PET-OMat-S (machine-learned potential) predicts that MgCd2Sn2Se5 (R3m) has an energy of formation of -0.60 eV/atom.
LDA predicts that TiMnCoSn (F-43m) (ε_biax = -1.5% in the (001) plane) has a density of states within about 0.2 eV of the Fermi level of 0.296 states/eV per atom, a mean Fermi velocity of 1.700 10⁵ m/s, an energy relative to the unstrained cell of 7.759 meV/atom and a mean in-plane stress, positive in tension of -5.884 GPa.
PBEsol gives LuMoO4I (C2/m) an energy of formation of -2.35 eV/atom.
r2SCAN predicts that CaMg5As4 (P-3m1) (ε_biax = -3% in the (10-10) plane) has an energy relative to the unstrained cell of 13.75 meV/atom and a mean in-plane stress, positive in tension of -3.464 GPa.
BLYP predicts that hR24-tungsten triboride has a density of states within about 0.2 eV of the Fermi level of 0.109 states/eV per atom.
vdW-DF predicts that HfTa2N (P4/nmm) has a volume of 15.7 Å³/atom.
HSE06 gives HfPdCuGe2 (I-4m2) (remark: without LO-TO splitting) a top optical phonon of 327 cm-1.
HSE06 gives Au2Ge2BiSb (Pm) (remark: doubtful: it relaxed to a cell whose proportions differ from the given one's by over 8%) a volume of 22.7 Å³/atom.
r2SCAN+D3(BJ) gives magnesium metastannate (P21/m) (ε_biax = -1.5% in the (001) plane) a longest distance from O to its first shell of neighbours of 2.167 Å and a strain normal to the (001) plane of 1.127 %.
PBEsol gives Ta2W2CN3 (Pm) (remark: without LO-TO splitting) a top optical phonon of 706 cm-1.
r2SCAN+SOC predicts that AgCuIn2Te4 (I-4) (at 2 gigapascals) has a volume of 30.9 Å³/atom.
PET-OMat-S (machine-learned potential) predicts that Y2IrAgC (P4/mmm) has a shear modulus (Hill average) of 55.74 GPa, a Young's modulus (Hill average) of 143.6 GPa, an elastic constant C11 of 191.9 GPa, an elastic constant C12 of 35.02 GPa, an elastic constant C13 of 57.23 GPa and an elastic constant C33 of 398.3 GPa.